Computed values

## InVTe3 (P3m1), -1% biaxial strain in the (0001) plane
PBE+D3(BJ) results
strain normal to the (0001) plane: 0.644 %

## VMoN2 (P-6m2), -1% biaxial strain in the (0001) plane
PBEsol results
strain normal to the (0001) plane: 0.540 %